Formula & Space group & Theory & Reflectivity for light of wavelength 450 nm [%] & Reflectivity for light of wavelength 550 nm [%] & Reflectivity for light of wavelength 633 nm [%] & Reflectivity for light of wavelength 650 nm [%] \\
\hline
anti-Th3P4-type As$_{3}$Pr$_{4}$ & - & r²SCAN+rVV10 & 34 & 37 & 37 & 37 \\
YSc2Zn9 & R-3m & DFT (r2SCAN) & 46 & 48 & 52 & 54 \\
Au$_{8}$InPd$_{2}$ & #12 & DFT (r2SCAN) & 52 & 59 & 64 & 65 \\
LaRh$_{5}$ & #74 & DFT (r2SCAN) & 63 & 69 & 68 & 68 \\